Calculated properties

crystal & space group & method & largest principal refractive index & mean Born charge of Sn [e] \\
\hline
cubic tin disulfide (SnS$_2$) & No. 227 & derived from perturbation theory for the dielectric response (r2SCAN) & 2.54 & 3.75 \\